DFT results

| Compound | Symmetry | System | Functional | Remark | Density of states N(E) averaged over approximately EF ± 0.4 eV [states/eV per atom] |
|---|---|---|---|---|---|
| Ag5Pb2O6 | P-31m | - | LDA | - | 0.115 |
| NbPt5Cu2 | C2/m | neutral Nb on the Pt site (Nb_Pt) (next to 4 Nb and 8 Pt), cell size N_atoms = 32 | BEEF-vdW | - | 0.599 |
| ordered W0.5Mo1.5C | P2 | - | r²SCAN | - | 0.524 |
| VW4Si10 | Fmmm | neutral missing Si atom (Va_Si) (next to 5 Si, 1 V and 4 W), cell size N_atoms = 45 | rev-vdW-DF2 | - | 0.334 |
| La2AuSb4 | P-4m2 | - | HSE12s | - | 0.346 |
| Y2BiO2 | I4/mmm | N-on-O substitution (N_O), substitution level 1/10 | HSE03 | doubtful | 0.124 |
| Mg4RhPd2Ag | R-3m | neutral Mg on the Ag site (Mg_Ag), cell size N_atoms = 32 | PBEsol | - | 0.405 |
| Ca2ZnGa7 | P-4m2 | neutral Ga-on-Ca antisite, 30-atom cell | r2SCAN+SOC | - | 0.244 |
| NbMoPt2Al4 | Pmm2 | neutral Nb-on-Mo antisite, 32-atom cell | TASK | doubtful: a reported test of magnetic order or of stability may not show what is said of it | 0.481 |
| RuCoGaSi | F-43m | - | HISS | - | 0.264 |
| TiNi5Si | P4/mmm | Ag substituting for Ni (12-fold site), 1 in 20 | HSE06 | - | 0.377 |
| TaW2Mo | Fm-3m | - | HSE06 | - | 0.355 |
| Ti2PdSi2 | P4/mbm | neutral missing Ti atom (v_Ti), cell size N_atoms = 30 | HSE06 | - | 0.389 |
| ordered Sn0.5Ge0.125Si0.375 | R3m | neutral missing Si atom (v_Si) (next to 3 Si and 1 Sn), cell size N_atoms = 32 | MS1 | doubtful: the average over energy may be far from the value at the Fermi level itself, and can even change the other way | 0.239 |
| LaPt4CuGa2 | R-3m | Si-on-Ga substitution (Si_Ga), substitution level 1/8 | r²SCAN | - | 0.367 |
| YCu6Ge2 | P4/mmm | neutral Cu vacancy (14-fold site), 36-atom cell | HSE06 | - | 0.263 |